Simulation summary

r2SCAN+D3(BJ)-ATM gives a neutral Pt vacancy (next to 4 Ag and 8 Pt) in tetragonal Pt$_3$Ag$_5$ (space group P4/mmm) (supercell of 32 atoms, under platinum-rich conditions) (remark: doubtful) a defect formation enthalpy ΔH$_f$ of 0.92 eV.
HSE06+D3 predicts that monoclinic AsP$_3$Se$_6$ (space group Cm) has a mean P–neighbor distance (3 nearest neighbors) of 2.399 Å and a mean As–neighbor distance (3 nearest neighbors) of 2.433 Å.
MACE-MPA-0 (machine-learned potential) predicts that tetragonal RuNi$_4$Al$_5$ (space group P4/mmm) has a G$_H$ of 82.55 GPa, a Hill Young's modulus E$_H$ of 213.7 GPa, a second-order elastic constant C$_{11}$ of 242.4 GPa, a second-order elastic constant C$_{12}$ of 142.1 GPa, a second-order elastic constant C$_{13}$ of 133.5 GPa and a second-order elastic constant C$_{33}$ of 254.6 GPa.
DFT-HSE06 predicts that a (110) film of Hf2MnRh (about 9 Å thick, with Ir for the outermost Mn) has an electronic density of states near the Fermi level (within about 0.2 eV) of 0.334 states/eV per atom.
BLYP gives Cl substituting for S in MoCS (space group Cmc21) (1 in 12) (remark: doubtful: it includes the strain energy of another functional's geometry) a ΔE$_{sub}$ of 1.82 eV.
DFT-PBEsol predicts that orthorhombic CaPtAuAl$_2$ (space group Fmm2) has an electronic density of states near the Fermi level (within about 0.4 eV) of 0.476 states/eV per atom, a G$_H$ of 26.09 GPa, a Hill Young's modulus E$_H$ of 71.84 GPa, a Poisson's ratio (Voigt–Reuss–Hill average) of 0.377, a speed of sound (longitudinal, polycrystalline) of 3.966 km s⁻¹ and an aggregate shear-wave velocity V$_S$ of 1.764 km s⁻¹.
DFT (LDA) gives the (11-20) surface of B4PAsSb2 (space group R3m) (7.0 Å film) an electron affinity χ of 4.85 eV.
BEEF-vdW gives Pb5SnTe6 (space group P-3m1) a theoretical widest band gap in the vicinity of the Fermi level of 0.729 eV and a theoretical gap between the highest occupied and lowest unoccupied levels of 0.729 eV.
SCAN predicts that tetragonal Ba$_5$BiAs$_2$ (space group I4/mcm) (remark: doubtful: the average over energy may be far from the value at the Fermi level itself, and can even change the other way) has an electronic density of states near the Fermi level (within about 0.4 eV) of 0.482 states/eV per atom.
optB86b-vdW predicts that rhombohedral AuBi$_2$Sb (space group R$\bar{3}$m) has an electronic density of states near the Fermi level (within about 0.4 eV) of 0.470 states/eV per atom.
SevenNet-0 (machine-learned potential) predicts that a neutral Y vacancy in cubic Ba$_2$YAuO$_6$ (space group Fm$\bar{3}$m) (relative to the pure elements, supercell of 40 atoms) has a defect formation enthalpy ΔH$_f$ of 10.11 eV.
DFT-PBEsol predicts that a mercury-on-indium substitution (Hg_In) in AgInGeS₄ (space group I4̄) (1 of 5 replaced) has a theoretical widest band gap in the vicinity of the Fermi level of 1.458 eV and a theoretical gap between the highest occupied and lowest unoccupied levels of 0.000 eV.
r2SCAN+rVV10 predicts that CsTiTe2 (space group C2/c) has a magnetic moment per atom of 0.25 Bohr magnetons per atom.
DFT-PBEsol predicts that Bi4S3O3 (space group Cc) has a density of 6.973 g/cc, a mean nearest-neighbor separation of 2.305 Å, a length of lattice vector a of 9.315 Å, a cell parameter along the b axis of 16.68 Å, a unit-cell parameter c of 6.012 Å and a β angle of the conventional unit cell of 92.19 degrees.
SCAN gives PtRh3Al4 (space group Im-3m) (remark: doubtful: the cell and its end members may not have kept one structure) an E$_{mix}$ (ref. RhAl and PtAl, both Pm$\bar{3}$m) of 12.63 meV per atom.
HSE06+D3(BJ) gives Si replacing Se in cinnabar-type mercury selenide (1/12 substitution) (remark: doubtful: it includes the strain energy of another functional's geometry) a ΔE$_{sub}$ of 2.65 eV.
HISS gives the (100) surface of MnFe7 (space group I4/mmm) (9.9 Å film) (remark: doubtful) an E$_{vac}$ − E$_F$ of 4.70 eV.
DFT-PBEsol predicts that Hf replacing In (site 1 of 2) in trigonal In$_2$GaAl$_3$P$_6$ (space group P3m1) (1/6 substitution) (remark: doubtful) has a net magnetic moment of the simulation cell (spin only) of 0.448 μB and a maximum atom-resolved spin moment of 0.144 μB.
DFT-r2SCAN gives a neutral S vacancy (site 2 of 3) in triclinic ordered Cd$_{0.125}$Hg$_{0.875}$S$_{0.375}$Te$_{0.625}$ (space group P1) (supercell of 32 atoms) (remark: doubtful: a label or description may not fit the structure that was computed) a mean outward relaxation of the nearest neighbours around the defect of -0.099 Å.
DFT-r2SCAN predicts that a neutral Sr vacancy (14-fold site) in tetragonal ordered Sr$_{1.5}$Ca$_{0.5}$Zn (space group P4/mmm) (relative to the pure elements, supercell of 24 atoms) has a defect formation enthalpy ΔH$_f$ of 2.09 eV.
DFT-HSE06 gives Y replacing Ca in tetragonal CaZnIn$_5$ (space group P4/mmm) (1/4 substitution) an electronic density of states near the Fermi level (within about 0.4 eV) of 0.349 states/eV per atom.
DFT-PBEsol gives cubic MgPrNi$_4$ (space group F$\bar{4}$3m) an electronic density of states near the Fermi level (within about 0.4 eV) of 1.766 states/eV per atom, a spin polarization near the Fermi level of 68.36 % and a maximum atom-resolved spin moment of 1.659 μB.
DFT-HSE06 predicts that Cd3Zn2Se4Te (space group Imm2) has a theoretical widest band gap in the vicinity of the Fermi level of 1.254 eV and a theoretical gap between the highest occupied and lowest unoccupied levels of 1.254 eV.
DFT-r2SCAN predicts that As substituting for Si (4-fold site) in ThRuSi3 (space group I4mm) (1 in 15) has a length of lattice vector a of 4.251 Å, a unit-cell parameter c of 9.864 Å, a doped-site bond distance d$_{avg}$, averaged over the 4 nearest neighbours of 2.531 Å and a relative variation of the volume per atom of 0.705 %.